Simulation summary

When MgHg2S3 (space group Cm) (Cm order) is calculated with r²SCAN+D4, the volume is 24.6 Å³ per atom.
We ran hybrid DFT (HSE06) on hexagonal ZrS2 (space group P63mc) and found that its computed smallest direct gap is 2.429 eV and its hole mass (harmonic mean over directions) is 0.810 m_e.
When monoclinic Sr4Mg4SnGe3 (space group Pm) is calculated with DFT (PBEsol), the formation energy is -0.57 eV per atom.
When Fe3Co2Sn3 (space group R3m) (at 3 GPa) is calculated with DFT (PBEsol), the density of states within about 0.2 eV of the Fermi level is 0.539 states/eV per atom, the spin polarisation near the Fermi level is 13.94 % and the largest spin moment on one atom is 2.718 μB.